First-principles data

Within PBEsol, ScGaO3 (R3c) is found to have a formation enthalpy of -2.74 eV per atom.
Pb2BiTaO6 (R-3) was studied in LDA (remark: doubtful: it includes the strain energy of another functional's geometry), where its formation enthalpy equals -2.02 eV per atom.
Within LDA, WCo2 (Fd-3m) (remark: doubtful) is found to have a formation enthalpy of -0.09 eV per atom.
cubic GeTiO3 was studied in PBEsol, where its formation enthalpy equals -2.10 eV per atom.
Within MACE-MPA-0 (machine-learned potential), Zr3MoSe4Te4 (P3m1) (remark: doubtful: it includes the strain energy of another functional's geometry) is found to have a formation enthalpy of -0.85 eV per atom.
Within MACE-MPA-0 (machine-learned potential), GaBiTe4 (P2/m) (remark: doubtful: it includes the strain energy of another functional's geometry) is found to have a formation enthalpy of -0.08 eV per atom.
ordered SnZr0.5Ti0.5O3 (Pmm2) was studied in PBE, where its formation enthalpy equals -2.37 eV per atom.
MgMnB (P6_222) was studied in PBE, where its formation enthalpy equals -0.02 eV per atom.
Within PBE, GeSb2Se2Te2 (Imm2) (remark: doubtful: it includes the strain energy of another functional's geometry) is found to have a formation enthalpy of -0.07 eV per atom.
Within TPSS, TiNbCo4 (F-43m) (remark: doubtful: it includes the strain energy of another functional's geometry) is found to have a formation enthalpy of -0.22 eV per atom.
Mn2AlSn2 (Cmce) was studied in PBE, where its formation enthalpy equals -0.04 eV per atom.
CsRbTiCl6 (F-43m) was studied in PBEsol, where its formation enthalpy equals -1.90 eV per atom.
Within PBEsol, ordered Mg0.5Zn0.5S (P4/mmm) is found to have a formation enthalpy of -1.02 eV per atom.
PtNi4Al5 (P4/mmm) was studied in PBE, where its formation enthalpy equals -0.70 eV per atom.
AgCuHgI4 (P222) was studied in r2SCAN+D4 (remark: doubtful: it includes the strain energy of another functional's geometry), where its formation enthalpy equals -0.47 eV per atom.
Within PBEsol, CrFeAs2 (P-3m1) is found to have a formation enthalpy of -0.19 eV per atom.
TiSiO4 (F-43m) was studied in AM05, where its formation enthalpy equals -2.91 eV per atom.
Within r2SCAN+rVV10, Hf2Ta3C5 (R-3m) (remark: doubtful: it includes the strain energy of another functional's geometry) is found to have a formation enthalpy of -0.96 eV per atom.
Sc2Hf3C4N (R3m) was studied in PW91 (remark: doubtful: it includes the strain energy of another functional's geometry), where its formation enthalpy equals -1.03 eV per atom.
Within LDA, ordered In0.4Al0.4Ga0.2N (C2) (remark: doubtful: it includes the strain energy of another functional's geometry) is found to have a formation enthalpy of -0.86 eV per atom.
Na2F3 (R-3c) was studied in r2SCAN (remark: doubtful: it includes the strain energy of another functional's geometry), where its formation enthalpy equals -2.15 eV per atom.
Within PBEsol, NiFe (C2/m) (remark: doubtful: it includes the strain energy of another functional's geometry) is found to have a formation enthalpy of 0.02 eV per atom.
ordered Hf0.5Zr0.5TaSi2 (Pm) was studied in PET-OMat-S (machine-learned potential), where its formation enthalpy equals -0.66 eV per atom.
Hf3ZrS8 (P-42m) was studied in PBE, where its formation enthalpy equals -1.39 eV per atom.
rutile TaO2 was studied in PBEsol, where its formation enthalpy equals -2.68 eV per atom.
ZrGeO4 (P-4m2) was studied in r2SCAN, where its formation enthalpy equals -2.54 eV per atom.
Ag2CdPb (F-43m) was studied in revPBE, where its formation enthalpy equals 0.11 eV per atom.
ordered Mg0.5Zn0.5O (P3m1) (P3m1 order with 33% unlike pairs) was studied in vdW-DF-C09 (remark: doubtful: it includes the strain energy of another functional's geometry), where its formation enthalpy equals -2.32 eV per atom.
InScAlN3 (P3m1) was studied in PBE (remark: doubtful: it includes the strain energy of another functional's geometry), where its formation enthalpy equals -0.81 eV per atom.
ordered Sn0.5Ge0.25Si0.25O2 (I-4) was studied in PBE, where its formation enthalpy equals -1.75 eV per atom.
ordered Sc0.5In0.5N (I4_1/amd) was studied in PBE (remark: doubtful: it includes the strain energy of another functional's geometry), where its formation enthalpy equals -0.74 eV per atom.
Within r2SCAN, Ga2AlNSb2 (I-4m2) (remark: doubtful: it includes the strain energy of another functional's geometry) is found to have a formation enthalpy of 0.09 eV per atom.